Task: estimate the AM05 result for Li2Ga2Se3S in C2 (remark: doubtful: it includes the strain energy of another functional's geometry).
Answer: energy of mixing from LiGaS2 and LiGaSe2 in the I-42d structure 2.604 meV/atom